Formula, Case, Method, Remark, Result
wurtzite-type CoO(0001) surface with a bridging OH coverage of 5.7 nm⁻² (model of the native oxide of Co), "reaction Ru(EtCp)2 → C14H17Ru* + H* (by C-H scission, and then H2O leaves to the gas; Ru(EtCp)2 = bis(ethylcyclopentadienyl)ruthenium) at a full inhibitor layer of aniline (bound by aniline + OH* → C6H6N* + H2O; 3.6 per nm²), less one molecule per cell,, 1.40 nm² cell, gas at 10 Pa", transition-state theory on optB88-vdW//r2SCAN+rVV10, not checked against measurements; an unconfirmed saddle; the reference layer relaxed to a lower form; this method nearly closes the oxide's gap; with estimated vibrations, "activation energy for reaction out of the adsorbed state from the Arrhenius equation at 250 °C 1.93 eV; base-10 logarithm of the unimolecular rate constant from the adsorbed state in s⁻¹ at 250 °C -6.1; base-10 logarithm of the reactive sticking coefficient, 250 °C -15.1"
"NH₂/NH-terminated amorphous Si₃N₄ (4.3 NH₂/nm², 4.3 NH/nm²)", "reaction NH2* + Si(OH)(OtBu)3 → C12H27O4Si* + NH3 (Si(OH)(OtBu)3 = tris(tert-butoxy)(hydroxy)silane), 1.16 nm² cell, gas at 10 Pa", transition-state theory on HSE06-D3(BJ)//r2SCAN+rVV10, r2SCAN+rVV10 missed its lab check on sticking probabilities; a lower path may exist; crowded by its periodic images; its edge-sharing tetrahedra may be unusually reactive; one patch of a glass that a learned potential made; the slab has a lower form; with estimated vibrations, "activation energy for reaction out of the adsorbed state from the Arrhenius equation at 250 °C 1.29 eV; base-10 logarithm of the unimolecular rate constant from the adsorbed state in s⁻¹ at 250 °C -1.3; log10 kr (reverse reaction, kr in s⁻¹) at 250 °C -0.1; base-10 logarithm of the reactive sticking coefficient, 250 °C -6.6"